Simulation summary

compound, space group, system, theory, remark, me* [mₑ]
BaPbTi2O6, Amm2, under biaxial strain of -1.5% in the (001) plane, GGA-PBEsol, -, 0.72
ordered Cd0.5Zn0.5Te, P3m1, -, PBEsol+D3, -, 0.08
HfSiO4, P2, uniaxially strained by -2.25% along [010], GGA-PBE, -, 0.58
Zr2TiGeO8, Cm, +2% biaxial strain in the (100) plane, DFT-LDA, -, 1.40
ordered Hf0.25Zr0.75O2, P-4m2, under biaxial strain of -4.5% in the (001) plane, GGA-PBE, doubtful, 1.87
HfZrSi2O8, I-4m2, under biaxial strain of -0.8% in the (001) plane, GGA-PBE, doubtful, 2.02
GeSi2O6, C222, "under biaxial strain of +2% in the (100) plane, other dimensions fixed", DFT-LDA, -, 0.61
calcite-type GaBO3, R-3c, +2% biaxial strain in the (10-10) plane, GGA-PBEsol, -, 0.54